Calculated properties

When an O atom (bonded to 1 In and 2 Ga; 2.74 Å from the defect) at an O vacancy (charge 0; the missing O was bonded to 2 In and 1 Ga; nearest metals Ga at 1.2 Å, In at 1.8 Å, In at 2.6 Å, Ga at 3.3 Å and Zn at 3.6 Å) in low-density amorphous InGaZnO4 (5.53 g/cm³) is calculated with r2SCAN meta-GGA (remark: not checked against measurements; a learned potential made the glass; with the core hole its sign may differ), the initial-state O 1s core-level binding energy shift relative to the O average in the defect-free film is -0.49 eV and the initial-state chemical shift of the O 1s XPS binding energy from the same atom's defect-free value is -0.17 eV.